DFT results

Task: estimate the r2SCAN result for rhombohedral Mg3Cu8Sn (No. 160).
Answer: shear modulus G 41 GPa and E-modulus 110 GPa

Task: estimate the optB86b-vdW result for triclinic PbC2N2H7I2Br (No. 1).
Answer: ΔH_f -0.37 eV per atom

Q: What does r2SCAN+rVV10 give for monoclinic Sn3Ge4Si (No. 5)?
A: The bulk elastic modulus is 63 GPa.

Q: What does r2SCANh give for cubic LuCu3O3 (No. 204)?
A: The net spin moment is 0.00 μB/atom.

Task: estimate the r2SCAN result for the cubic Sc2TcBe(110) surface (No. 225).
Answer: surface energy 1.44 J m⁻²

Task: estimate the r2SCAN result for the orthorhombic Hf2Zr2CuAu(100) surface (No. 65).
Answer: surface energy 1.92 J m⁻²

Q: What does r2SCAN+rVV10 give for rhombohedral aluminium monoselenide (No. 160)?
A: The net spin moment is 0.00 μB/atom.

Task: estimate the r2SCAN+rVV10 result for trigonal Hf3TeS5 (No. 157) (remark: without LO-TO splitting).
Answer: ω_max(Γ) 318 1/cm